DFT results

o-hafnium dioxide (Pca21), lanthanum-silicon pair (La_Hf–Si_Hf), charge 0, spin 1/2, about C1 symmetry, nucleus: Hf with 7 O at 2.05 to 2.31 Å, 2.16 Å from the atom with the most spin by PBEsol on HSE06 geometries (remark: a lower, rearranged state exists; the electron may be partly the host's own; the isotropic part lacks core polarization) -> ¹⁷⁷Hf Fermi contact hyperfine interaction -3.79 MHz, ¹⁷⁷Hf dipolar HFC A_dip (A∥ = A_iso + 2A_dip) 2.18 MHz